cubic Pb₁₃Rh₄Sr₃ (space group Pm3̄n) by DFT-r2SCAN => absorption cross section per particle volume (C_abs/V) for a small sphere immersed in water, 400 to 700 nm 15 μm²/μm³, absorption cross section per particle volume (C_abs/V) for a small sphere immersed in water, 700 to 1350 nm 4.3 μm²/μm³
monoclinic Co₂NiLi₃O₆ (space group C2/m) by r2SCAN+U => mean atoms-in-molecules (AIM) charge on Li 0.90 e, mean atoms-in-molecules (AIM) charge on Ni 1.42 e, mean atoms-in-molecules (AIM) charge on Co 1.48 e, mean atoms-in-molecules (AIM) charge on O -1.18 e
rhombohedral Sb₂TeI (space group R3̄m) by r2SCAN+rVV10 shifted to the HSE06 gap => theoretical energy difference ΔE (absorption onset minus band gap) 0.16 eV, direct-transition absorption onset at α = 10 × 10⁴ cm⁻¹ 0.98 eV, α_dir(589 nm) 29 per μm, ideal solar cell efficiency η (thickness L = 0.5 μm, direct absorption) 13.9 %
NiPdP (space group P4/nmm) by DFT-r2SCAN => intensity reflection coefficient at 450 nm 40 %, intensity reflection coefficient at 550 nm 42 %, intensity reflection coefficient at 633 nm 39 %, intensity reflection coefficient at 650 nm 39 %
C4H7N3O3 (space group P21/c) by r2SCAN+rVV10 => mean C Bader volume 9.3 Å^3, mean H Bader volume 4.8 Å^3, mean O Bader volume 15.7 Å^3, mean N Bader volume 9.9 Å^3
orthorhombic ZnAuCaBa (space group Amm2) by DFT-r2SCAN => volume per atom 31 Å³ per atom
monoclinic Mo₉W₂ (space group C2/m) by DFT-r2SCAN => interband ε_2 at 0.5 eV 19, interband ε_2 at 0.75 eV 20, interband ε_2 at 1 eV 21, interband ε_2 at 1.25 eV 18, interband ε_2 at 1.5 eV 21, interband ε_2 at 2 eV 30
tetragonal AuRh₃La₂As₄ (space group P4̄m2) by DFT-r2SCAN => lanthanum 5d density of states at the Fermi energy per eV per lanthanum atom 0.35, lanthanum 4f density of states at the Fermi energy per eV per lanthanum atom 0.098, rhodium 4d density of states at the Fermi energy per eV per rhodium atom 0.65, gold 5d density of states at the Fermi energy per eV per gold atom 0.14, arsenic 4s density of states at the Fermi energy per eV per arsenic atom 0.063, arsenic 4p density of states at the Fermi energy per eV per arsenic atom 0.30